crystal	symmetry	functional	n⊥c (λ = 589 nm)	refractive index for 589 nm light polarised parallel to the c-axis
H6 Ir1 Y1	#166	r2SCAN shifted to the HSE06 gap	2.61	2.69
Br5 Cs2 V1	#107	r2SCAN+U+rVV10 shifted to the HSE06 gap	1.82	1.80